Simulation summary

1. Ruddlesden-Popper-type Ca4Ti3O10, stress-free, space group P21/c, the ideal Ruddlesden-Popper cell's axes a ≤ b: DFT-PBEsol (remark: not checked against measurements; the Ruddlesden-Popper cell can't hold tilts that may lower it) average bond angle at the anions bridging octahedra 155.1 degrees, maximum absolute deviation of the lattice angles α, β, γ from 90° 0.7 degrees
2. the gas-phase dissociative electron attachment e⁻ + HfF3(NH2) → HfF2(NH2)⁻ + F: r2SCAN-D4//ωB97X-D3(BJ) (remark: not checked against measurements) thermochemical threshold at 0 K 6.28 eV
3. antipolar orthorhombic (Pbca) ZrO2 with Y on 6.25% of the cation sites and compensating vacancies on 1.56% of the O sites, clamped to the polar phase's (111) plane at +3% biaxial strain, in its own lowest orientation, one quasi-random Zr30Y2O63 cell: DFT (LDA) (remark: not checked against measurements) total energy referenced to the monoclinic film 34.0 meV per formula unit
4. unsupported (0001) slab of corundum-type α-Al2O3 (space group R-3c) containing 8 cation layers, indexed on a 4.8 × 4.8 × 13.0 Å cell, with 1 × (3 O replaced by 2 N) on each face per 20 Å² cell: r2SCAN+rVV10 (remark: not checked against measurements; it may have no barrier to the lower form; only metastable) average bond length d_avg of N coordinated to 5 metal atoms at the surface with higher E_vac 1.95 Å, average partial charge (Bader) of N with cation coordination number 5 at the higher-vacuum-level termination -2.40 e, average bond length d_avg of O coordinated to 3 metal atoms at the surface with higher E_vac 1.82 Å, average partial charge (Bader) of O with cation coordination number 3 at the higher-vacuum-level termination -1.65 e
5. O at an interstitial site in low-density amorphous InGaZnO4, ρ = 5.24 g cm⁻³, at a site where it rests at charge 0 as a peroxide ion, with O bonded to Zn at 1.96 Å, Zn at 2.10 Å, In at 2.23 Å, and O bonded to Zn at 2.01 Å, In at 2.32 Å: DFT-HSE06 (remark: a learned potential made the glass; not checked against measurements, and a related check on crystals missed; a single hole may be bound too weakly; one site in one model) acceptor level (0/-1) below Ec 0.61 eV, double acceptor level (-1/-2) below Ec 1.30 eV, acceptor ionization energy (0/-1) 2.05 eV, double acceptor level (-1/-2) above Ev 1.36 eV
6. a-HfO2 with an areal fluorine density of 6.7×10¹⁴ cm⁻², 1.19 nm² cell: HSE06-D3(BJ)//r2SCAN+rVV10 (remark: one patch of a glass that a learned potential made; the surface is metastable, as it has a lower form) valence band maximum of the slab relative to vacuum -7.78 eV, E_CBM − E_vac of the slab -2.34 eV
7. F-doped bcc Mo Σ75 (3 -4 0)/(2 -11 10) 52.2° asymmetric GB, lowest arrangement found, 2.69 solute atoms per nm²: DFT-r2SCAN (remark: the solute changed the boundary's structure; a lower structure may exist) shortest F-Mo contact 2.12 Å, average Bader partial charge on solute fluorine atoms -0.77 e, average Voronoi volume of the F solute atoms 13.0 Å3
8. hexagonal TaInSe2 [P-6m2, hexagonal], r2SCAN structure: DFT-r2SCAN (remark: the lattice has imaginary phonons at 295 K in one or more functionals) ρ₀λ product along a (constant mean free path approximation) 19.4 ×10⁻¹⁶ Ω m², product of bulk resistivity and electron mean free path for current along c, with constant mean free path 34.5 ×10⁻¹⁶ Ω m², ρ·λ (constant-MFP model, with ρ taken as 3/Tr σ) 22.7 ×10⁻¹⁶ Ω m²